DFT results

## Pb1 Pt1 (space group P6₃/mmc, hexagonal)
DFT-r2SCAN results
total magnetic moment per atom: 0.00 Bohr magnetons per atom

## Ba2 Pd1 Rb6 (space group P-3m1, trigonal)
r2SCAN+rVV10 results
mass per unit volume: 2.28 g/cm³
energy above the convex hull of competing phases: 22 meV/atom
cohesive energy: 1.66 eV/atom
D(E_F): 0.72 per eV per atom

## indium bismuthide (space group P-6m2, hexagonal)
r2SCAN+rVV10 results
calculated bandgap: 0.00 eV

## NiAs-type manganese selenide (space group P6₃/mmc, hexagonal)
DFT-r2SCAN results
r2SCAN full-QHA average linear CTE at room temperature: 17.8 ppm/°C
fraction of the positive contribution to thermal expansion canceled by modes with negative Grüneisen parameters at room temperature (r2SCAN): 0.00 %

## As3 S4 Si3 W2 (space group P-6, hexagonal)
r2SCAN+D4 results
V/N: 21.4 Å^3/atom

## Gd1 N3 W1 (space group Pna2₁, orthorhombic)
DFT-r2SCAN results
mass per unit volume: 10.40 g/cm³
energy above the convex hull of competing phases: 5 meV/atom
cohesive energy: 6.43 eV/atom

## P3 Ru1 (space group Im-3, cubic)
DFT-r2SCAN results
total magnetic moment per atom: 0.00 Bohr magnetons per atom

## N4 Nb2 Ta1 (space group P4/mmm, tetragonal)
DFT-r2SCAN results
total magnetic moment per atom: 0.00 Bohr magnetons per atom

## lanthanum gallium garnet (space group Ia-3d, cubic)
DFT-r2SCAN results
four-phonon contribution to the total scattering rate of heat-carrying phonons at room temperature (BTE, r2SCAN): 3.2 %

## NiO2 (space group P42/mnm), no spin
DFT-r2SCAN results
V/N: 8.7 Å^3/atom

## Ge4 Ir3 Sn3 (space group Im-3m, cubic)
DFT-r2SCAN results
calculated bandgap: 0.00 eV

## Cu1 In1 P4 (space group F222, orthorhombic)
HSE06 with spin-orbit coupling results
calculated bandgap: 1.02 eV

## Co3PtSi4 (space group R3), (10-11) surface, no spin
DFT-r2SCAN results
γ_surf: 1.30 J m⁻²

## Ag1 Ba5 O12 V3 (space group P6₃/m, hexagonal), temperature: 300
Boltzmann equation in r2SCAN+U results
mean phonon Γ/ω at room temperature (r2SCAN+U BTE): 11.71 %

## In1 O3 Pa1 (space group Pm-3m, cubic)
DFT-HSE06 results
calculated bandgap: 3.21 eV

## Al1 O6 V1 W1 (space group Pbcn, orthorhombic)
r2SCAN+U results
rigidity modulus: 115 GPa
elastic modulus: 295 GPa